When hole-type charge carriers in cubic SnO2 in Pa-3, no. 205 is calculated with r2SCAN + spin-orbit coupling, the maximum PF/τ at 300 K is 47 ×10¹⁰ W/(m K² s), the maximum PF/τ at 600 K is 59 ×10¹⁰ W/(m K² s) and the maximum PF/τ at 900 K is 61 ×10¹⁰ W/(m K² s).
We ran HSE06 + spin-orbit coupling on hole-type charge carriers in In2ZrBr6 in P4/mnc, no. 128 and found that its absolute Seebeck coefficient S(T = 600 K) at doping level N = 1e+18 cm⁻³ is 670 μV/K, its absolute Seebeck coefficient S(T = 600 K) at doping level N = 1e+19 cm⁻³ is 472 μV/K, its absolute Seebeck coefficient S(T = 600 K) at doping level N = 1e+20 cm⁻³ is 276 μV/K and its absolute Seebeck coefficient S(T = 600 K) at doping level N = 1e+21 cm⁻³ is 97 μV/K.
When electron transport in InI in Cmcm, no. 63 is calculated with r2SCAN + spin-orbit coupling, the absolute Seebeck coefficient S(T = 900 K) at doping level N = 1e+18 cm⁻³ is -551 μV/K, the absolute Seebeck coefficient S(T = 900 K) at doping level N = 1e+19 cm⁻³ is -356 μV/K, the absolute Seebeck coefficient S(T = 900 K) at doping level N = 1e+20 cm⁻³ is -189 μV/K and the absolute Seebeck coefficient S(T = 900 K) at doping level N = 1e+21 cm⁻³ is -108 μV/K.
We ran r2SCAN+rVV10 on La3GeS6 in Cmc21, no. 36 and found that its E_f is -1.9 eV per atom.